Calculated properties

Nb₃K₄O₁₀ (001) surface (space group I4/mmm, #139) by DFT (r2SCAN) → γ_surf 0.22 J m⁻²